gaseous IrCl⁺, quartet, cation of: iridium monochloride by PBE0-D3(BJ)//ωB97X-D3(BJ) (remark: the doublet is spin-contaminated, so the true gap may differ much) → doublet-state electronic energy with respect to the quartet state 0.44 eV
gaseous RuF(OH)⁺, quartet, cation of: fluoro(hydroxo)ruthenium by B2GP-PLYP-D3(BJ)//ωB97X-D3(BJ) (remark: a ground state's spin is unsure) → doublet-state electronic energy with respect to the quartet state 0.30 eV, E(sextet) − E(quartet) 0.24 eV
gaseous RuOF2⁺, quartet, cation of: difluorooxoruthenium by B2GP-PLYP-D3(BJ)//ωB97X-D3(BJ) (remark: a ground state's spin is unsure) → doublet-state electronic energy with respect to the quartet state 0.17 eV
gaseous CoCl(CO)2⁺, quartet, cation of: dicarbonylchlorocobalt by B2GP-PLYP-D3(BJ)//ωB97X-D3(BJ) → doublet-state electronic energy with respect to the quartet state 0.50 eV